DFT results

β-Si3N4(10-10) with 4.5 NH2 and 4.5 NH per nm², etch step (*N)2SiF2 + HF(g) + H2O(g) → (*N)SiF3 + *NH + H2O(g) (HF breaking the Si-N back bond, with H2O as the proton's relay; once the site has reacted with 1 HF), 1.32 nm² cell / r2SCAN+rVV10 / slab HOMO energy vs. vacuum after reaction, with any gas-phase product removed: -5.11 eV / slab LUMO energy vs. vacuum after reaction, with any gas-phase product removed: -0.94 eV / post-reaction outward dipole of the simulation cell minus that of the pre-reaction surface (any gas-phase product excluded): -0.09 e Å